compound, space group, functional, result
Hf2TiOs2Pd2, I4/mmm, r²SCAN, magnetic moment per atom 0.0 μB per atom
TmTa2Pt15Sn2, R-3m, r²SCAN, volume 16 Å^3/atom
La6Rh5, P-31m, r²SCAN, magnetic moment per atom 0.0 μB per atom
Cu2CdSnTe2Se2, Fmm2, r²SCAN+rVV10, theoretical density 5.95 g/cc; E_hull (compound itself excluded from the hull) 32 meV/atom; cohesion energy 3.26 eV/atom